Q: What does r2SCAN+rVV10 give for rhombohedral CrSb3S8 (R-3m)?
A: The net magnetic moment is 0.16 μB/atom.

Task: estimate the r2SCAN+U result for Cu3Co4ZrO12 (Im-3).
Answer: net magnetic moment 0.05 μB/atom

Q: What does r2SCAN give for NiRh2Se4 (C2/m)?
A: The net magnetic moment is 0.00 μB/atom.

Q: What does r2SCAN+rVV10 give for monoclinic PdBa4SI2 (P2/m)?
A: The net magnetic moment is 0.19 μB/atom.